* hcp Co [P63/mmc], dilute Nb impurity: r²SCAN solution energy of Nb on the Co site 0.77 eV, heat of solution of niobium on the cobalt sublattice at the solubility limit 1.03 eV, Nb_Co defect relaxation volume ΔV_rel 6.6 Å³